Calculated properties

Q: What does r2SCAN give for YZrCu (C2/m)?
A: The average QTAIM atomic volume of Y is 17.5 Å^3, the average QTAIM atomic volume of Zr is 24.4 Å^3 and the average QTAIM atomic volume of Cu is 23.8 Å^3.